{"formula": "CaGaI3", "sg": "#12", "xc": "TASK", "direction-averaged hole mass m_h (harmonic mean) [m_0]": 0.953}
{"formula": "Sc6InN7", "sg": "I4/mmm", "case": "C substituting for N (site 3 of 4), 14.3% C", "xc": "r2SCAN", "calculated gap between the highest occupied and lowest unoccupied levels [eV]": 0.000}
{"formula": "ScTiNi(001) surface", "sg": "#62", "case": "7.3 Å thick film", "xc": "r2SCAN", "calculated band gap E_g [eV]": 0.00}
{"formula": "Pd2CuAl3", "sg": "#123", "xc": "PET-MAD-S 1.6 (machine-learned potential)", "V/N [A^3/atom]": 13.8}